DFT results

When an In atom (bonded to 6 O; 2.78 Å from the defect) at interstitial H (charge +1; as a hydroxyl; nearest metals Zn at 2.4 Å, In at 2.6 Å, In at 2.7 Å, In at 2.8 Å and In at 2.8 Å) in amorphous InGaZnO4 quenched at 3 K/ps is calculated with LAK on r2SCAN geometries (remark: such values missed their lab check, which had only other elements; a learned potential made the glass), the ¹¹⁵In quadrupolar coupling constant C_Q is -129 MHz.
We ran HSE06 on r2SCAN geometries on a Ga atom (neighbours O at 1.83, 1.86 and 1.91 Å; nearest metal Ga at 2.74 Å; 1.73 Å from the defect) with the most spin in its sphere at an O vacancy (charge +1; the missing O was bonded to 3 Ga; nearest metals Ga at 1.7 Å, Ga at 1.7 Å, Ga at 1.8 Å, Ga at 3.7 Å and Ga at 3.7 Å) in amorphous Ga2O3 (a-Ga2O3) (remark: not checked against measurements; a learned potential made the glass; this method's Ga and In couplings were 30 to 70% too small in two measured radicals; the isotropic part lacks core polarization; this form is never the stable one in HSE06) and found that its ⁶⁹Ga Fermi-contact hyperfine constant is 1482 MHz, its principal hyperfine parameter Aii(⁶⁹Ga), smallest by absolute value is 1417 MHz, its intermediate-magnitude principal value of the ⁶⁹Ga hyperfine tensor is 1420 MHz and its principal value of A(⁶⁹Ga) with the largest magnitude is 1608 MHz.
When the gas-phase EI fragmentation pathway GeOI2 + e⁻ → GeOI + I⁺ + 2e⁻ is calculated with PBE0-D3(BJ)//ωB97X-D3(BJ) (remark: not checked against measurements), the Eth (thermochemical, 0 K) is 12.45 eV.
We ran ωB97X-D3(BJ) on gaseous PbI2⁻ (doublet, anion of: lead diiodide) and found that its zero-point energy EZP is 0.020 eV.
We ran ωB97M-V//ωB97X-D3(BJ) on gaseous MoO2HCl (name: chlorohydridodioxomolybdenum) and found that its E(cation, rearranged minimum) − E(cation, neutral geometry) is -3.37 eV and its energy of the optimised anion relative to the vertically formed anion is -0.54 eV.
We ran RPBE//r2SCAN+rVV10 on the reaction Cl* + H* → HCl(g) (recombinative desorption) at the two atoms of one dimer (Si-Cl and Si-H) on otherwise clean silicon (001) surface with 2×1 periodicity and a single antimony atom immediately below the reaction site (2.36 nm² cell) (remark: not checked against measurements) and found that its reaction energy ΔEr to the isolated products is 2.33 eV.
We ran r2SCAN-D4//ωB97X-D3(BJ) on the gas-phase ion-pair formation e⁻ + Ir(hfac)(C2H4) → Ir(hfac)⁻ + C2H4⁺ + e⁻ (hfac: hexafluoroacetylacetonato) (remark: not checked against measurements) and found that its Eth (thermochemical, 0 K) is 10.89 eV.
When the gas-phase EI fragmentation pathway TaF3 + e⁻ → TaF2 + F⁺ + 2e⁻ is calculated with PBE0-D3(BJ)//ωB97X-D3(BJ) (remark: not checked against measurements; a ground state's spin is unsure), the Eth (thermochemical, 0 K) is 23.75 eV.